Computed values

## Cs2Cu2SnSe4 in C222
hybrid DFT (HSE06) results
total magnetic moment per atom: 0.0 Bohr magnetons per atom

## Sr2TiReO6 in P4/mmm
hybrid DFT (HSE06) results
total magnetic moment per atom: 0.0 Bohr magnetons per atom

## Y4B3C13 in Pm
DFT-PBE results
total magnetic moment per atom: 0.0 Bohr magnetons per atom

## NaGeB3 in Cmcm
DFT (r2SCAN) results
total magnetic moment per atom: 0.0 Bohr magnetons per atom

## K2Ag3Mn3Te6 in Imm2
r2SCAN+rVV10 results
remark: the magnetic order is undecided
total magnetic moment per atom: 0.3 Bohr magnetons per atom

## LiCo2(PO4)2 in C2
r2SCAN+U results
total magnetic moment per atom: 0.0 Bohr magnetons per atom

## CaTa3C4 in R-3m
DFT (r2SCAN) results
total magnetic moment per atom: 0.0 Bohr magnetons per atom

## CsTl2VO4 in Imm2
r2SCAN+rVV10 results
total magnetic moment per atom: 0.0 Bohr magnetons per atom

## NaSb(BF4)F3 in P1
DFT-PBE results
total magnetic moment per atom: 0.0 Bohr magnetons per atom

## Th3P4-type Pa3As4
DFT-PBEsol results
total magnetic moment per atom: 0.0 Bohr magnetons per atom

## Cs2MgSnPo4 in I-42m
r2SCAN+rVV10 results
total magnetic moment per atom: 0.0 Bohr magnetons per atom

## Cs2MnZnAs2 in Pccm
r2SCAN+rVV10 results
total magnetic moment per atom: 0.0 Bohr magnetons per atom

## CsCu2ClF5 in Cc
DFT (r2SCAN) results
total magnetic moment per atom: 0.0 Bohr magnetons per atom

## YbMgS2 in R-3m
DFT (r2SCAN) results
total magnetic moment per atom: 0.0 Bohr magnetons per atom

## BaSrFe2O5 in C2
r2SCAN+rVV10 results
total magnetic moment per atom: 0.0 Bohr magnetons per atom

## C14 YMg2 in P63/mmc
DFT-PBE results
total magnetic moment per atom: 0.0 Bohr magnetons per atom

## layered lithium niobite
DFT-PBE results
total magnetic moment per atom: 0.0 Bohr magnetons per atom

## K5AuSb2 in R-3m
r2SCAN+rVV10 results
total magnetic moment per atom: 0.0 Bohr magnetons per atom

## BaSeO3 (barium selenite) in P21/m
DFT (r2SCAN) results
total magnetic moment per atom: 0.0 Bohr magnetons per atom

## Cs18Cu5O6Te6 in P1
DFT (r2SCAN) results
remark: the magnetic order is undecided
total magnetic moment per atom: 0.0 Bohr magnetons per atom

## PbZrF6 (lead hexafluorozirconate) in Cmme
r2SCAN+rVV10 results
total magnetic moment per atom: 0.0 Bohr magnetons per atom

## TlSnS2 in P-3m1
DFT-PBEsol results
total magnetic moment per atom: 0.0 Bohr magnetons per atom

## Ba3MgO4 in Cmc21
DFT (r2SCAN) results
total magnetic moment per atom: 0.0 Bohr magnetons per atom

## KHf2O3F3 in P-6
DFT (r2SCAN) results
total magnetic moment per atom: 0.0 Bohr magnetons per atom

## LiFeRuI6 in P312
DFT (r2SCAN) results
total magnetic moment per atom: 0.0 Bohr magnetons per atom

## LaPtAs in P63/mmc
r2SCANh results
total magnetic moment per atom: 0.0 Bohr magnetons per atom

## KNaAu3In in R3m
DFT (r2SCAN) results
total magnetic moment per atom: 0.0 Bohr magnetons per atom

## Dy2SeS2 in Pnma
DFT-PBE results
remark: 4f moments left out
total magnetic moment per atom: 0.0 Bohr magnetons per atom

## Ti3B2 in P4/mbm
DFT (r2SCAN) results
total magnetic moment per atom: 0.0 Bohr magnetons per atom

## RbAgFeF6 in Pmmm
r2SCAN+U results
total magnetic moment per atom: 0.0 Bohr magnetons per atom

## Bi2SnTe4 in R-3m
hybrid DFT (HSE06) results
total magnetic moment per atom: 0.0 Bohr magnetons per atom

## BiOF (bismuth oxyfluoride) in I4/m
hybrid DFT (HSE06) results
total magnetic moment per atom: 0.0 Bohr magnetons per atom